DFT results

Formula	Space group	Method	dE_g/dP [meV/GPa]	Theoretical change in band gap per unit volumetric strain [eV]	Theoretical hydrostatic deformation potential of the lowest direct gap (dE/d ln V) [eV]	Modulus of hydrostatic compression [GPa]
SrYAuSe2S	Cmcm, #63	r²SCAN	12.4	-0.70	-0.70	56.5